DFT results

[DFT-r2SCAN] non-crystalline In–Ga–Zn oxide with [In]:[Ga]:[Zn] = 1:2:1, Zn atom (bonded to 4 O; 2.46 Å from the defect) at an O vacancy holding two H (charge +2; as one H on metal and a hydroxyl; the missing O was bonded to 1 In, 2 Ga and 1 Zn; nearest metals Zn at 1.8 Å, In at 2.0 Å, Ga at 2.4 Å, Ga at 2.8 Å and Ga at 3.2 Å) (remark: such values missed their lab check; a learned potential made the glass; includes a lasting rearrangement of the glass; the sign means little, as η is near 1): ⁶⁷Zn quadrupolar coupling constant C_Q = 12.4 MHz, EFG asymmetry parameter η = 0.97
[optB88-vdW//rev-vdW-DF2] reaction Ir(hfac)(CO)2* + O* → Ir(CF3C(O)CC(CF3)O)(CO)2* + OH* on Ir(111), hfac: hexafluoroacetylacetonate (remark: this method puts whole depositions too far uphill): reaction energy at infinite separation of the adsorbed species = 0.26 eV
[transition-state theory on optB88-vdW//r²SCAN+rVV10] clean copper (111) surface, tricarbonyl(trimethylenemethane)ruthenium adsorbed on a full inhibitor layer of acetylacetone (enol) (bound by Hacac → C5H7O2* + ½ H2; 2.7 per nm²), less one molecule per cell,, 1.48 nm² supercell (remark: not checked against measurements; the inhibitors move aside, over an unknown barrier; with estimated vibrations): Arrhenius activation energy of molecular desorption at 250 °C = 0.61 eV, decadic logarithm of the molecular desorption rate constant in s⁻¹ at 150 °C = 10.3, decadic logarithm of the molecular desorption rate constant in s⁻¹ at 250 °C = 11.7, decadic logarithm of the molecular desorption rate constant in s⁻¹ at 350 °C = 12.6
[DFT-r2SCAN] N dangling bond (backed by three Ga) with O in place of the N near the interface of Al2SiO5 on GaN(0001), at a depth of 1.2 Å in GaN, measured from interface 2 between its N face (0001̄) and Al₂SiO₅ (remark: one site in one model; shallow levels aren't counted): lowest-energy charge state with the Fermi level at the GaN valence band edge = 1 e, stable charge state at the CBM of GaN = 0.00 e
[HSE06 ΔSCF] a-ZrO₂-coated a-Al₂O₃, Zr atom (bonded to 7 O at 2.04 to 2.31 Å; 2.9 Å from the defect's centre; 3.1 Å into the amorphous ZrO2 from the interface) at an O vacancy (charge +1; spin moment 1 μB; 1.7 Å into the amorphous ZrO2 from the interface) in a stack (remark: atoms' shifts narrowly missed their lab check; one small model of the interface; the mean of any spin-split line; includes a wider rearrangement of the stack; the carrier is trapped on other atoms nearby; includes a move of the unpaired electrons, which photoemission may not show): Zr 3d CLS vs. mean BE inside defect-free a-ZrO₂ = -0.69 eV
[ωB97X-D3(BJ)] gaseous FeCl(CO)3⁻, triplet, anion of: tricarbonylchloroiron: R_Fe–Cl = 2.259 Å, Fe–C interatomic distance (central atom to ligand) = 1.826 Å, bond angle ∠(C–Fe–C) = 98 °, bond angle ∠(C–Fe–Cl) = 119 °
[rev-vdW-DF2] hydroxylated α-Al₂O₃(0001) slab bearing 15.3 bridging OH per square nanometer of surface, band of the O-H stretch of OH bonded to two Al (the lower in wavenumber of 2 such; 4 modes per cell) at the reacting site before the step O-H* + HfI4 → O-HfI3* + HI, cell area 1.4 nm² (remark: such values missed their lab check in r2SCAN+rVV10): intensity-weighted mean harmonic frequency = 3672 1/cm
[r²SCAN with semicore states] non-crystalline In–Ga–Zn oxide with [In]:[Ga]:[Zn] = 4:1:1, O atom (bonded to 4 In at 2.12 to 2.40 Å), undefected host, quenched structure no. 4 (remark: such values missed their lab check; a learned potential made the glass): ¹⁷O NMR quadrupolar coupling parameter C_Q = 2.50 MHz
[r²SCAN + transition-state theory with r²SCAN vibrations] monoclinic AuAl (P2₁/m, #11), at stoichiometry, unit cell with monoclinic angle β = 92° (remark: this method missed its lab check on diffusion in compounds; a lower path may exist): Arrhenius activation energy at 300 °C of the net-transport (not tracer) diffusivity of Al (across (001)) = 1.68 eV, log10 of the net-transport (not tracer) diffusivity of Al in cm²/s at 100 °C (across (001)) = -23.3, log10 of the net-transport (not tracer) diffusivity of Al in cm²/s at 300 °C (across (001)) = -15.4, log10 of the net-transport (not tracer) diffusivity of Al in cm²/s at 400 °C (across (001)) = -13.2, Arrhenius prefactor of the aluminum net-transport diffusion coefficient perpendicular to (001) = 0.2 cm²/s, activation volume of the net-transport (not tracer) diffusivity of Al (across (001)) = 0.80 atomic volumes
[RPBE on r²SCAN geometries] K substituted at the Ta position in non-crystalline Ta₄N₅, mean of the per-site values (remark: not checked against measurements; a learned potential made the glass; only 1 site gave a value; sites were chosen for an easy hop of the host's atom): Em (hop into adjacent Ta vacancy) = 2.93 eV
[r²SCAN+rVV10] free-standing (110) slab of tetragonal (P42/nmc) HfO₂ with 2 cation layers, 3.6 x 3.6 x 5.2 Å reference cell for hkl, uncovered surfaces, symmetry kept fixed (remark: not checked against measurements; keeps its phase only while its symmetry is held): magnitude of the in-plane cation–anion polar displacement at the film center = 0.131 Å, abs. OOP polar displacement, cations vs. anions, film center = 0.000 Å
[r²SCAN-D4//ωB97X-D3(BJ)] gaseous Hf(CH2SiMe3)Cl3, name: trichloro(trimethylsilylmethyl)hafnium (remark: not checked against measurements): vertical IP = 9.34 eV, adiabatic IE with rearrangement upon ionization = 8.73 eV, vertical electron affinity (VEA) = 0.25 eV, adiabatic electron affinity Eea = 0.80 eV, anion VDE = 1.93 eV